Relaxed structures from a DFT study of Rh(CO)2 adsorbed on Al/Rh-terminated RhAl(110) precovered with 11.9 Al per nm²

They can include metastable forms and reference structures, such as a clean host or a free molecule. Learned potentials proposed many of the starting structures, and made any amorphous part.

A slab (Al44C2O2Rh33), relaxed in rev-vdW-DF2 with the first 32 atoms held:
81
Lattice="10.3569 0 0 -3.4523 9.7646 0 0 0 25" pbc="T T F"
Rh 0.863 1.221 6
Al 3.452 1.221 6
Rh 6.042 1.221 6
Al 8.631 1.221 6
Al 0 3.662 6
Rh 2.589 3.662 6
Al 5.178 3.662 6
Rh 7.768 3.662 6
Rh -0.863 6.103 6
Al 1.726 6.103 6
Rh 4.315 6.103 6
Al 6.905 6.103 6
Al -1.726 8.544 6
Rh 0.863 8.544 6
Al 3.452 8.544 6
Rh 6.042 8.544 6
Al 0 0 8.114
Rh 2.589 0 8.114
Al 5.178 0 8.114
Rh 7.768 0 8.114
Rh -0.863 2.441 8.114
Al 1.726 2.441 8.114
Rh 4.315 2.441 8.114
Al 6.905 2.441 8.114
Al -1.726 4.882 8.114
Rh 0.863 4.882 8.114
Al 3.452 4.882 8.114
Rh 6.042 4.882 8.114
Rh -2.589 7.324 8.114
Al 0 7.324 8.114
Rh 2.589 7.324 8.114
Al 5.179 7.324 8.114
Rh 0.854 1.221 10.229
Al 3.454 1.228 10.222
Rh 6.041 1.221 10.206
Al 8.634 1.224 10.218
Al -0.003 3.657 10.231
Rh 2.585 3.664 10.207
Al 5.172 3.658 10.222
Rh 7.772 3.654 10.229
Rh -0.859 6.1 10.207
Al 1.729 6.106 10.23
Rh 4.312 6.111 10.229
Al 6.911 6.106 10.223
Al -1.727 8.537 10.223
Rh 0.872 8.543 10.229
Al 3.45 8.54 10.218
Rh 6.043 8.543 10.206
Rh 2.59 0 12.323
Rh 7.768 -0.001 12.278
Rh 4.296 2.455 12.312
Rh 0.863 4.881 12.302
Rh 6.042 4.881 12.323
Rh -2.57 7.309 12.314
Al 5.177 0.03 12.406
Al 1.72 2.431 12.411
Al 6.876 2.432 12.407
Rh 9.48 2.419 12.39
Al 3.46 4.891 12.411
Al 8.624 4.872 12.411
Al 0.007 7.333 12.411
Rh 2.604 7.343 12.389
Al 5.209 7.33 12.405
Al 6.908 9.734 12.407
Al 8.633 1.22 14.403
Al -0.019 3.633 14.443
Al 1.745 6.128 14.441
Al 3.453 8.542 14.399
Al 3.439 1.118 14.456
Al 5.271 3.708 14.456
Al 6.812 6.048 14.457
Al -1.705 8.649 14.457
Al 2.617 3.642 14.968
Al -0.891 6.122 14.966
Al 5.903 1.318 15.349
Al 6.191 8.439 15.346
Rh 4.319 9.754 16.394
C 8.668 1.243 17.549
C 3.433 8.469 17.521
O 9.218 2.005 18.217
O 2.896 7.68 18.169

A slab (Al44C2O2Rh33), relaxed in rev-vdW-DF2 with the first 32 atoms held:
81
Lattice="10.3569 0 0 -3.4523 9.7646 0 0 0 25" pbc="T T F"
Rh 0.863 1.221 6
Al 3.452 1.221 6
Rh 6.042 1.221 6
Al 8.631 1.221 6
Al 0 3.662 6
Rh 2.589 3.662 6
Al 5.178 3.662 6
Rh 7.768 3.662 6
Rh -0.863 6.103 6
Al 1.726 6.103 6
Rh 4.315 6.103 6
Al 6.905 6.103 6
Al -1.726 8.544 6
Rh 0.863 8.544 6
Al 3.452 8.544 6
Rh 6.042 8.544 6
Al 0 0 8.114
Rh 2.589 0 8.114
Al 5.178 0 8.114
Rh 7.768 0 8.114
Rh -0.863 2.441 8.114
Al 1.726 2.441 8.114
Rh 4.315 2.441 8.114
Al 6.905 2.441 8.114
Al -1.726 4.882 8.114
Rh 0.863 4.882 8.114
Al 3.452 4.882 8.114
Rh 6.042 4.882 8.114
Rh -2.589 7.324 8.114
Al 0 7.324 8.114
Rh 2.589 7.324 8.114
Al 5.179 7.324 8.114
Rh 0.859 1.229 10.229
Al 3.458 1.224 10.222
Rh 6.045 1.218 10.207
Al 8.633 1.225 10.23
Al -0.003 3.658 10.218
Rh 2.59 3.661 10.206
Al 5.177 3.655 10.222
Rh 7.776 3.661 10.229
Rh -0.864 6.104 10.206
Al 1.728 6.107 10.218
Rh 4.306 6.104 10.229
Al 6.905 6.111 10.223
Al -1.733 8.541 10.223
Rh 0.866 8.537 10.229
Al 3.449 8.54 10.23
Rh 6.037 8.547 10.207
Rh 2.589 0.002 12.323
Rh 7.767 0.001 12.302
Rh 4.335 2.428 12.312
Rh 0.862 4.883 12.278
Rh 6.04 4.883 12.323
Rh 7.748 7.338 12.314
Al 0.006 0.01 12.411
Rh -0.85 2.463 12.39
Al 1.755 2.451 12.407
Al 6.91 2.451 12.411
Al -1.73 4.913 12.407
Al 3.453 4.852 12.407
Al -0.03 7.317 12.406
Rh 2.573 7.304 12.39
Al 5.171 7.314 12.411
Al 1.718 9.756 12.411
Al 8.648 1.249 14.442
Al -0.002 3.662 14.401
Al 1.725 6.105 14.401
Al 3.432 8.519 14.442
Al 3.358 1.176 14.456
Al 5.19 3.765 14.456
Al 6.882 5.999 14.457
Al -1.635 8.601 14.457
Al 6.012 1.241 14.968
Al 6.068 8.525 14.966
Al 2.725 3.566 15.35
Al -1.014 6.21 15.344
Rh 0.851 4.891 16.394
C -0.062 3.639 17.536
C 1.727 6.173 17.534
O -0.627 2.88 18.195
O 2.253 6.96 18.192

A slab (Al44C2O2Rh33), relaxed in rev-vdW-DF2 with the first 32 atoms held:
81
Lattice="10.3569 0 0 -3.4523 9.7646 0 0 0 25" pbc="T T F"
Rh 0.863 1.221 6
Al 3.452 1.221 6
Rh 6.042 1.221 6
Al 8.631 1.221 6
Al 0 3.662 6
Rh 2.589 3.662 6
Al 5.178 3.662 6
Rh 7.768 3.662 6
Rh -0.863 6.103 6
Al 1.726 6.103 6
Rh 4.315 6.103 6
Al 6.905 6.103 6
Al -1.726 8.544 6
Rh 0.863 8.544 6
Al 3.452 8.544 6
Rh 6.042 8.544 6
Al 0 0 8.114
Rh 2.589 0 8.114
Al 5.178 0 8.114
Rh 7.768 0 8.114
Rh -0.863 2.441 8.114
Al 1.726 2.441 8.114
Rh 4.315 2.441 8.114
Al 6.905 2.441 8.114
Al -1.726 4.882 8.114
Rh 0.863 4.882 8.114
Al 3.452 4.882 8.114
Rh 6.042 4.882 8.114
Rh -2.589 7.324 8.114
Al 0 7.324 8.114
Rh 2.589 7.324 8.114
Al 5.179 7.324 8.114
Rh 0.887 1.201 10.213
Al 3.465 1.215 10.228
Rh 6.041 1.224 10.209
Al 8.638 1.221 10.201
Al 0.006 3.669 10.235
Rh 2.585 3.669 10.206
Al 5.185 3.673 10.211
Rh 7.774 3.664 10.218
Rh -0.857 6.095 10.248
Rh 4.296 6.113 10.216
Al 6.903 6.099 10.211
Al -1.717 8.528 10.243
Rh 0.855 8.53 10.248
Al 3.441 8.547 10.217
Rh 6.036 8.545 10.184
Al 1.703 6.098 10.263
Rh 7.792 0 12.282
Rh -0.847 2.403 12.303
Al 1.739 2.419 12.332
Rh 4.328 2.493 12.303
Rh 6.036 4.896 12.324
Rh 7.696 7.316 12.291
Al 5.202 0.04 12.35
Al 6.93 2.47 12.383
Rh 0.902 4.836 12.406
Al -1.711 4.863 12.442
Al 3.467 4.922 12.377
Rh 2.583 7.345 12.375
Al 5.162 7.325 12.375
Al -3.43 9.753 12.374
Rh -0.831 9.757 12.388
Al -0.083 7.253 12.588
Al 8.661 1.212 14.442
Al 3.313 1.336 14.398
Al -1.788 8.51 14.418
Al 3.544 8.501 14.415
Al 0.073 3.236 14.477
Al 5.224 3.79 14.47
Al 6.822 6.042 14.464
Al 1.597 6.239 14.472
C -0.224 7.41 14.797
Al 6.084 1.367 14.878
Rh 1.143 9.01 14.861
Al 2.611 3.784 14.966
Al 6.048 8.518 15.135
Al -1.262 5.192 15.424
O 0.131 6.364 15.736
C 1.248 9.083 16.726
O 1.331 9.172 17.876

A slab (Al44C2O2Rh33), relaxed in rev-vdW-DF2 with the first 32 atoms held:
81
Lattice="10.3569 0 0 -3.4523 9.7646 0 0 0 25" pbc="T T F"
Rh 0.863 1.221 6
Al 3.452 1.221 6
Rh 6.042 1.221 6
Al 8.631 1.221 6
Al 0 3.662 6
Rh 2.589 3.662 6
Al 5.178 3.662 6
Rh 7.768 3.662 6
Rh -0.863 6.103 6
Al 1.726 6.103 6
Rh 4.315 6.103 6
Al 6.905 6.103 6
Al -1.726 8.544 6
Rh 0.863 8.544 6
Al 3.452 8.544 6
Rh 6.042 8.544 6
Al 0 0 8.114
Rh 2.589 0 8.114
Al 5.178 0 8.114
Rh 7.768 0 8.114
Rh -0.863 2.441 8.114
Al 1.726 2.441 8.114
Rh 4.315 2.441 8.114
Al 6.905 2.441 8.114
Al -1.726 4.882 8.114
Rh 0.863 4.882 8.114
Al 3.452 4.882 8.114
Rh 6.042 4.882 8.114
Rh -2.589 7.324 8.114
Al 0 7.324 8.114
Rh 2.589 7.324 8.114
Al 5.179 7.324 8.114
Rh 0.837 1.237 10.213
Al 3.457 1.229 10.235
Rh 6.032 1.224 10.249
Al 8.613 1.224 10.243
Rh 7.758 3.649 10.248
Al -0.009 3.672 10.228
Rh 2.597 3.66 10.206
Rh -0.86 6.103 10.209
Al 1.734 6.112 10.21
Rh 4.331 6.089 10.215
Al 6.911 6.093 10.217
Al 3.449 8.541 10.211
Rh 6.044 8.539 10.184
Al -1.728 8.551 10.201
Rh 0.863 8.55 10.218
Al 5.181 3.638 10.263
Rh 2.547 0.002 12.303
Al 1.7 2.445 12.332
Rh 0.908 4.911 12.302
Rh -2.597 7.346 12.282
Rh 2.604 7.322 12.324
Rh 4.332 9.695 12.29
Al 5.155 0.007 12.441
Al 10.338 0.017 12.374
Rh 4.259 2.463 12.406
Rh 9.474 2.469 12.388
Al -1.696 4.918 12.351
Al 3.486 4.91 12.377
Rh 6.064 4.884 12.375
Al 5.186 7.308 12.376
Al 0.018 7.356 12.384
Al 6.865 2.339 12.588
Al 8.62 1.15 14.418
Al 0.155 3.57 14.397
Al 6.835 6.175 14.416
Al -1.745 8.568 14.442
Al 3.024 1.147 14.478
Al 5.351 3.586 14.472
Al 1.831 6.189 14.469
Al 3.421 8.446 14.463
C 7.06 2.258 14.796
Rh 8.113 4.078 14.862
Al -0.74 6.191 14.882
Al 2.697 3.723 14.961
Al 6.013 8.541 15.136
Al 5.314 0.542 15.421
O 5.956 2.244 15.734
C 8.14 4.192 16.727
O 8.189 4.291 17.877

A slab (Al44C2O2Rh33), relaxed in rev-vdW-DF2 with the first 32 atoms held:
81
Lattice="10.3569 0 0 -3.4523 9.7646 0 0 0 25" pbc="T T F"
Rh 0.863 1.221 6
Al 3.452 1.221 6
Rh 6.042 1.221 6
Al 8.631 1.221 6
Al 0 3.662 6
Rh 2.589 3.662 6
Al 5.178 3.662 6
Rh 7.768 3.662 6
Rh -0.863 6.103 6
Al 1.726 6.103 6
Rh 4.315 6.103 6
Al 6.905 6.103 6
Al -1.726 8.544 6
Rh 0.863 8.544 6
Al 3.452 8.544 6
Rh 6.042 8.544 6
Al 0 0 8.114
Rh 2.589 0 8.114
Al 5.178 0 8.114
Rh 7.768 0 8.114
Rh -0.863 2.441 8.114
Al 1.726 2.441 8.114
Rh 4.315 2.441 8.114
Al 6.905 2.441 8.114
Al -1.726 4.882 8.114
Rh 0.863 4.882 8.114
Al 3.452 4.882 8.114
Rh 6.042 4.882 8.114
Rh -2.589 7.324 8.114
Al 0 7.324 8.114
Rh 2.589 7.324 8.114
Al 5.179 7.324 8.114
Rh 0.859 1.228 10.229
Al 3.459 1.224 10.223
Rh 6.045 1.218 10.207
Al 8.634 1.224 10.23
Al -0.002 3.658 10.218
Rh 2.59 3.661 10.206
Al 5.177 3.655 10.223
Rh 7.777 3.661 10.229
Rh -0.864 6.104 10.206
Al 1.729 6.106 10.218
Rh 4.307 6.104 10.229
Al 6.906 6.11 10.223
Al -1.732 8.541 10.223
Rh 0.867 8.536 10.229
Al 3.449 8.54 10.23
Rh 6.038 8.547 10.207
Rh 2.589 0 12.323
Rh 7.768 0 12.302
Rh 4.335 2.427 12.313
Rh 0.863 4.882 12.278
Rh 6.042 4.882 12.323
Rh 7.748 7.337 12.313
Al 0.007 0.009 12.411
Al 1.756 2.449 12.407
Rh -0.848 2.462 12.39
Al 6.911 2.451 12.411
Al -1.728 4.913 12.407
Al 3.455 4.852 12.407
Al -0.029 7.315 12.407
Rh 2.575 7.303 12.39
Al 5.173 7.314 12.411
Al 1.719 9.756 12.411
Al 8.65 1.247 14.442
Al -0.001 3.66 14.401
Al 1.728 6.104 14.401
Al 3.434 8.517 14.442
Al 3.36 1.17 14.456
Al 5.196 3.765 14.456
Al 6.888 5.999 14.456
Al -1.634 8.594 14.456
Al 6.014 1.24 14.966
Al 6.07 8.524 14.967
Al 2.733 3.56 15.347
Al -1.006 6.204 15.347
Rh 0.864 4.882 16.394
C -0.029 3.614 17.535
C 1.759 6.15 17.534
O -0.574 2.839 18.193
O 2.305 6.924 18.192
